Calculated properties

r²SCAN ΔSCF on r²SCAN+rVV10 geometries predicts that a surface O atom (bonded to Si, and to Si of the adsorbate; 0.8 Å below the adsorbate-free surface's top heavy atom) beside reacted SiMe3(NMe2) (split into C3H9Si (on O) and C3H9N (with CH3 from the slab, with no bond to the surface)) on OCH3-functionalized α-cristobalite SiO2(101) (4.9 groups/nm²) (areal coverage of 0.61 per square nanometer) (remark: its lab check passed, but had no case like this; other products may be lower) has a core-level O 1s binding energy (from the vacuum level of the adsorbate-free surface, calibrated to one measured line) of 536.47 eV, a core-level O 1s binding-energy shift (relative to the substrate's own line) of -0.38 eV, an initial-state part of the O 1s shift (relative to the substrate's own line) of -0.36 eV and a final-state (screening) part of the O 1s shift (relative to the substrate's own line) of -0.02 eV.
HSE06 on r²SCAN geometries predicts that an O atom (bonded to 3 In and 1 Ga; 3.99 Å from the defect) at interstitial H (charge +1; as a hydroxyl; nearest metals Ga at 2.2 Å, In at 2.6 Å, In at 2.6 Å, In at 2.7 Å and In at 2.7 Å) in non-crystalline In-Ga oxide of metal composition In:Ga = 3:1 (remark: such values missed their lab check; a learned potential made the glass) has a quadrupole coupling C_Q of ¹⁷O of 2.69 MHz.
HSE06 on r²SCAN geometries gives a Zn atom (with a share of the trapped electrons; neighbours O at 1.91 and 1.99 Å; nearest metal Ga at 2.35 Å; 4.66 Å from the defect) at interstitial H (charge -1; as a hydroxyl; nearest metals Ga at 2.5 Å, Zn at 2.6 Å, Zn at 2.7 Å, Ga at 2.7 Å and Ga at 3.6 Å) in non-crystalline Ga-Zn oxide of metal composition Ga:Zn = 1:1 (remark: such values missed their lab check; a learned potential made the glass; metals trap two of the electrons; includes a lasting rearrangement of the glass) a quadrupole coupling C_Q of ⁶⁷Zn of 40.5 MHz and a field-gradient asymmetry η of 0.39.
RPBE//r²SCAN+rVV10 gives the etch step COF2(g) → COF (on 1 Ga and 1 O) + F (on 2 Zn), with the surface's O-Ga and In-O formed (COF2 breaking its C-F bond) on unterminated a-InGaZnO4 slab (1.16 nm² supercell) (remark: not checked against measurements; a higher saddle may lie on the way; one patch of a glass that a learned potential made; the path starts from an adduct; the saddle covers only a later part of the step) an activation barrier (from the adsorbed state) of 0.27 eV, a transition-state energy (relative to the separated reactants) of 0.50 eV and an overall barrier (largest rise from any state to a later one) of 0.50 eV.
r²SCAN predicts that F on O's site next to N on O's site in cubic Sc2O3 (Ia-3) (charge 0, C1 symmetry, atom: the defect's N, with 4 Sc as neighbours) has an on-site force constant (stiffest axis, with all other atoms held) of 21.9 eV/Å², an on-site force constant (middle axis, with all other atoms held) of 14.1 eV/Å² and an on-site force constant (softest axis, with all other atoms held) of 12.8 eV/Å².
HSE06 on r²SCAN geometries predicts that an O atom (bonded to 3 Ga; 3.21 Å from the defect) at an O vacancy with one H 2.5 Å away (charge -1; as H on metal; the missing O was bonded to 2 In, 1 Ga and 1 Zn; the metals nearest to the vacant site are In at 1.8 Å, In at 1.9 Å, Ga at 2.3 Å, Zn at 2.5 Å and Zn at 3.7 Å) in amorphous In-Ga-Zn oxide (In:Ga:Zn = 1:3:2) (remark: such values missed their lab check; a learned potential made the glass; metals trap two of the electrons, and in HSE06 such forms are almost never as stable as charge +1) has a quadrupole coupling C_Q of ¹⁷O of 5.60 MHz.
HISS predicts that S on O's site next to a vacancy of O in beta-Ga2O3 (C2/m) (on the O site with 3 Ga neighbours at a mean 1.91 Å and the O site with 3 Ga neighbours at a mean 1.87 Å, net spin 1 μB at charge +1 and 0 μB at charge 0, in a metastable form at charge +1) (remark: one charge is never the lowest (negative U); the host also self-traps holes; such values missed their lab check) has an emission width at 0 K (hole capture at charge 0) of 0.49 eV.
r²SCAN predicts that wurtzite AlN with Y on 33.3% of the cation sites ((0001) film at -1% biaxial strain, one quasi-random Al32Y16N48 cell, uniform polarization reversal through the layered hexagonal structure) (remark: not checked against measurements) has a switching barrier of 384.6 meV per formula unit and an energy of the reversed state relative to the start, with the dopants left in place of 2.0 meV per formula unit.
DD-r²SCAN gives the point defect Cu_{Al} in zinc-blende aluminum arsenide (F-43m) (lowest-energy structure taken separately for each charge) (remark: the spin is unsure; not checked against measurements) a transition level above valence band (0/-1) of 0.61 eV, a pressure coefficient of the transition level's height above the valence band (0/-1) of 3 meV/GPa and a pressure coefficient of the transition level's depth below the conduction band (0/-1) of -22 meV/GPa.
a mean-field microkinetic model on r²SCAN+rVV10//rev-vdW-DF2 (worse than guessing on published processes) predicts that thermal ALD of TiSi2 on Si/Ti-terminated C54-TiSi2(131) (axes a < b < c) from TiCl4, then SiH3Cl (doses: 10 Pa for 2 s then 100 Pa for 10 s, with 5 s purges) (remark: this model missed its lab check; some by-products' volatility is assumed; saturation is unsure, as dense layers rebuild the surface; no growth of TiSi2; that may be false, as this functional puts deposition too far uphill) has a net Si growth per cycle (100 °C) of 0.00 atoms/nm², a net Ti growth per cycle (100 °C) of 0.00 atoms/nm², a net Si growth per cycle (200 °C) of 0.00 atoms/nm², a net Ti growth per cycle (200 °C) of 0.00 atoms/nm², a net Si growth per cycle (300 °C) of 0.00 atoms/nm² and a net Ti growth per cycle (300 °C) of 0.00 atoms/nm².
HSE06 gives W on Zr's site in monoclinic ZrO2 (P21/c) (charge -1, spin 3/2, about C1 symmetry, nucleus: O with 2 Zr at 2.00 to 2.15 Å and 1 W at 2.03 Å, 2.03 Å from the atom with the most spin) a net p spin on the atom (in its PAW sphere) of 0.012 electrons.
r²SCAN on HSE06 geometries predicts that Cu on Hf's site in HfSiO4 (I41/amd) (charge -2, spin 1/2, about C2v symmetry, nucleus: O with 1 Si at 1.63 Å and 2 Hf at 2.11 to 2.30 Å, 4.49 Å from the atom with the most spin, mean of 2 alike) has a quadrupole coupling eQVzz/h of ¹⁷O of -2.84 MHz and a net spin on the atom (in its Voronoi cell) of 0.006 electrons.
HSE06 gives N_{O}–Al_{Hf} in hafnium dioxide (Pca21) (charge +3, spin 1/2, on the O site with 3 Hf at a mean 2.10 Å, about C1 symmetry, nucleus: Hf with 7 O at 2.06 to 2.29 Å, 3.08 Å from the atom with the most spin) (remark: the electron may be partly the host's own) a net spin on the atom (in its Voronoi cell) of 0.010 electrons, a net p spin on the atom (in its PAW sphere) of 0.002 electrons and a net d spin on the atom (in its PAW sphere) of 0.006 electrons.
r²SCAN+rVV10//rev-vdW-DF2 predicts that SiCl2SiCl3 adsorbed on Si-terminated tetragonal WSi2(112) precovered with 4.8 N per nm² (1.24 nm² cell) (remark: the same calculation in rev-vdW-DF2 missed its lab check on clean surfaces; the surface itself rearranges; the layer rearranges into a lower form than its reference; an adsorbed state may be short-lived) has a change in adsorption energy from the clean surface (positive if weaker) of 0.22 eV.
RPBE//rev-vdW-DF2 predicts that the reaction HI* → H* + I* on Ru(0001) precovered with 1.3 cod per nm² (1.59 nm² cell, cod: 1,5-cyclooctadiene) (remark: any barrier to entering the layer is left out; the saddle is mainly another motion than the bond's breaking) has an energy of the transition state relative to the gas-phase reactant of 0.05 eV.
r²SCAN predicts that heavily doped ZnTe (F-43m) with 3.12% substitution of Te by N ([N] = 5.6×10²⁰ cm⁻³) (periodic impurity array (q = 0), undoped r2SCAN+rVV10 latt. params., w/o SOC) (remark: not checked against measurements) has a Fermi level below the valence band edge of 0.139 eV and a Fermi level below the conduction band edge of 1.552 eV.
rev-vdW-DF2 predicts that the reaction SiH3N(CH3)2* → SiH2N(CH3)2* + H* on Si-terminated PtSi(011) (axes b < a < c) precovered with 3.8 N(CH3)2 per nm² (1.58 nm² surface supercell) has a Si-H distance in the transition state (breaking bond) of 1.61 Å, a magnitude of the transition state's imaginary frequency (rigid slab) of 354 cm-1, a net Bader charge on the adsorbate in the transition state of -0.24 e and a zero-point correction to the forward barrier of -0.09 eV.
rev-vdW-DF2 predicts that gaseous AlC3H8N, the monomer of Al6(C3H7N)6H6 (C3H7N has SMILES CC(C)[N-2]) (from the P-1 polymorph, 4 formula units per primitive cell) has a dipole moment of 1.34 D.
r²SCAN+rVV10//rev-vdW-DF2 predicts that the reaction AlH3(N(CH3)3)* → AlH2(N(CH3)3)* + H* on Al-terminated RuAl(100) precovered with 1.9 dmbd per nm² (1.61 nm² cell, dmbd: 2,3-dimethylbutadiene) (remark: the same calculation in rev-vdW-DF2 missed its lab check on clean surfaces' barriers) has an activation barrier from the adsorbed reactant of 1.27 eV and an energy of the transition state relative to the gas-phase reactant of -0.96 eV.
HSE06 predicts that P on N's site next to interstitial Be in wurtzite GaN (P63mc) (charge +1, spin 1/2, about Cs symmetry, nucleus: Be with 2 N at 1.73 Å, 1 P at 2.09 Å and 5 Ga at 2.23 to 2.42 Å, part of the defect and with the most spin) (remark: this charge is never the stable one) has a net p spin on the atom (in its PAW sphere) of 0.122 electrons.
LAK on r²SCAN geometries predicts that an O atom (neighbours Ga at 1.80 Å (which has 4 O), Ga at 1.85 Å (4 O), In at 2.22 Å (6 O); 3.24 Å from the defect) at an O vacancy holding one H (charge +1; as H on metal; the missing O was bonded to 3 Ga; nearest metals Ga at 1.9 Å, Ga at 1.9 Å, Ga at 2.6 Å, In at 3.2 Å and Ga at 3.3 Å) in amorphous In-Ga oxide (In:Ga = 1:2) (remark: such values missed their lab check; a learned potential made the glass; the sign means little, as η is near 1) has a quadrupole coupling C_Q of ¹⁷O of -3.77 MHz and a field-gradient asymmetry η of 0.82.
rev-vdW-DF2 gives the reaction Ni(tmeda)(CH3)Cl* + H* → Ni(tmeda)Cl* + CH4* on Al-terminated Ni2Al3(10-11) (tmeda: tetramethylethylenediamine) (remark: this method missed its lab check; a bond is so stretched that an adsorbate may be little more than its pieces; the barrier may be far too high, as the path may not begin at the reactant's lowest pose; only an estimate, as no saddle converged; further bonds break past the saddle) an activation barrier from the separately adsorbed reactants of 2.62 eV.
r²SCAN+rVV10 predicts that the etch step (*Si)2(*SiH)Si• + Cl2(g) → (*Si)2(*SiH)SiCl + Cl(g) (the dangling bond taking Cl from Cl2) on Si(100)-(2×1), with one H on each dimer atom (1.18 nm² cell) has a change in the cell's outward dipole (at the transition state, from the surface before the step) of -0.22 e Å and a Hirshfeld charge of the reacting Si atom (at the transition state) of 0.03 e.
optB88-vdW//rev-vdW-DF2 gives IrCl adsorbed on Si-terminated IrSi(011) (axes b < a < c) precovered with 2.5 Cl per nm² (1.57 nm² cell) (remark: the same calculation in rev-vdW-DF2 missed its lab check on clean surfaces) a formation energy (against Ir(s), HCl(g) and H2(g)) of -0.39 eV and a change in adsorption energy from the clean surface (positive if weaker) of -0.05 eV.